Compound	Space group	Method	Lowest Γ-point phonon frequency excluding acoustic modes (imaginary reported as negative) [cm⁻¹]
C$_6$H$_{18}$B$_3$Cl$_6$N$_3$Pb$_3$	R3c	HSE06+D3(BJ)	28.83
Al$_4$InN$_7$Sc$_2$	R3m	PET-MAD-S 1.6 (machine-learned potential)	53.20